[transition-state theory on rev-vdW-DF2//r²SCAN+rVV10 (no better than guessing on published processes)] bare Cu(111) versus amorphous Si3N4 with 4.3 NH2 and 4.3 NH per nm², initial uptake of tris(acetylacetonato)rhodium with no inhibitor, precursor at 10 Pa (remark: this method missed its lab check on sticking probabilities; first steps on ideal surfaces, not a film's selectivity; one patch of a glass that a learned potential made; the slab has a lower form; this approach missed its lab check on selectivity; uptake on Cu(111) may be too high; uptake on Si3N4 may be too low): log10 of the uptake selectivity for Cu(111) over Si₃N₄ (ratio of rates) at 150 °C = 5.6, log10 of the uptake selectivity for Cu(111) over Si₃N₄ (ratio of rates) at 250 °C = 4.5, log10 of the uptake selectivity for Cu(111) over Si₃N₄ (ratio of rates) at 350 °C = 3.8